Simulation summary

* BiNiO3 [R3c], +1.6% biaxial strain in the (0001) plane: DFT-PBEsol a-axis length 5.511 Å, length of lattice vector c 12.85 Å, theoretical density 9.307 g cm⁻³, mean distance to the closest neighbouring atom 2.038 Å, distance from bismuth to the closest atom in its first coordination shell 2.371 Å, longest Bi–neighbour distance in the first coordination sphere 2.406 Å
* V2NbMoO8 [Cmmm], +1% biaxial strain in the (100) plane: DFT-PBE a-axis length 6.610 Å, unit-cell parameter b 6.831 Å, length of lattice vector c 5.878 Å, theoretical density 5.240 g cm⁻³, mean distance to the closest neighbouring atom 1.985 Å, distance from oxygen to the closest atom in its first coordination shell 1.959 Å
* MoCr3O8 [P2/m], -2.4% uniaxial strain along [001]: DFT-PBEsol a-axis length 4.579 Å, unit-cell parameter b 2.888 Å, length of lattice vector c 8.807 Å, theoretical density 5.418 g cm⁻³, mean distance to the closest neighbouring atom 1.887 Å, distance from molybdenum to the closest atom in its first coordination shell 1.896 Å
* TaNb2VO10 [Pm], at 1.5 GPa: DFT-r2SCAN a-axis length 3.808 Å, unit-cell parameter b 3.751 Å, length of lattice vector c 12.82 Å, theoretical density 5.242 g cm⁻³, mean distance to the closest neighbouring atom 1.857 Å, distance from tantalum to the closest atom in its first coordination shell 1.903 Å